Calculated properties

According to DD-RSH-CAM, a substitutional Mn impurity at the Al site in Al$_7$GaN$_8$ (No. 8) (ordered alloy, Wyckoff position 4b, coordinated by 4 N at an average distance of 1.89 Å) has a distance from the Mn atom to its nearest neighbour, N (charge +2) of 1.86 Å, a displacement of the Mn atom from the lattice site (charge +2) of 0.02 Å, a distance from the Mn atom to its nearest neighbour, N (charge +1) of 1.91 Å, a displacement of the Mn atom from the lattice site (charge +1) of 0.05 Å, a distance from the Mn atom to its nearest neighbour, N (charge 0) of 1.92 Å and a displacement of the Mn atom from the lattice site (charge 0) of 0.02 Å.